At the DFT-PBE level, a neutral silicon-on-tantalum antisite (Si(Ta)) (site 2 of 2) in Ta3NbSi4C8 (I-4m2) (32-atom cell, from the pure elements) (remark: doubtful: it includes the strain energy of another functional's geometry) shows an energy of formation of -0.98 eV.